Calculated properties

HfZrMoZn (P4mm), Nb substituting for Zr, 1 in 8
functional: r2SCAN
substitutional energy: 0.2 eV

Eu2PBr (R-3m)
functional: HSE12
largest on-site spin moment: 6.723 μB

AuCu2SiS4 (I-42m), neutral Au vacancy, 32-atom cell, from the pure elements
functional: HSE06
remark: doubtful: it includes the strain energy of another functional's geometry
energy of formation: 0.8 eV

RhPt3(11-20) slab (R-3m), 8.2 Å thick film
functional: HSE06
calculated band gap: 0.0 eV

manganese ditelluride (Cmcm), Al incorporated on the Mn sublattice, 1 of 8 replaced
functional: HSE06
remark: doubtful: it includes the strain energy of another functional's geometry
substitutional energy: 0.4 eV

Ag3Cu7(110) slab (P4/mmm), 8.0 Å thick film
functional: EAM (force field)
surface energy σ: 1.1 J m⁻²

Sr2Pd(100) slab (I4/mcm), 7.4 Å thick film
functional: PET-MAD-S 1.6 (machine-learned potential)
surface energy σ: 0.3 J m⁻²

Bi2Sb2Se3Te3, S incorporated on the Se sublattice (3-fold site) in a sheet, 1 of 6 replaced
functional: HISS
remark: doubtful
CBM depth below vacuum: 5.0 eV

Ti4CrPd3(110) slab (P4/mmm), 4.1 Å thick film
functional: PBEsol+DMFT
largest persistent d-electron local moment in the paramagnet: 0.702 μB
largest instantaneous d-electron local moment: 2.103 μB
quasi-particle mass in units of the bare band mass: 1.569

SrPt2Cd4 (P4_2/mnm), Pd incorporated on the Pt sublattice, 1 of 8 replaced
functional: PBEsol
density of states within about 0.4 eV of the Fermi energy: 0.365 states/eV per atom

CdZn2SeTe2 (I-4m2)
functional: PBEsol+D3
volume: 28 Å³ per atom

Zr4CuAs (P4/mcc)
functional: PBEsol
K0: 127 GPa

Mn2Fe(001) slab (C2/c), 5.9 Å thick film
functional: r2SCAN+rVV10
remark: doubtful
work function: 5.2 eV

TiCoPtGa(100) slab (I-4m2), 5.8 Å thick film
functional: r2SCAN
work function: 4.3 eV

CoPt2Ni3 (P-3m1)
functional: SevenNet-0 (machine-learned potential)
elastic constant C44: 52.33 GPa
ν (Hill average): 0.378
longitudinal sound velocity vl (polycrystalline): 5.061 km/s
polycrystalline shear wave velocity: 2.242 km/s
Debye temperature from elastic wave velocities: 323.1 K

Y2O3 (R-3c)
functional: LDA
calculated band gap: 4.4 eV
experiment: Y2O3 (cubic, Ia-3): band gap 5.6 eV